First-principles data

| Compound | Symmetry | Case | Functional | Volume [Å³ per atom] |
|---|---|---|---|---|
| NaLiSb₂F₁₂ | R3̄m | -0.8% biaxial strain in the (10-10) plane | PET-OMat-S (machine-learned potential) | 17.1 |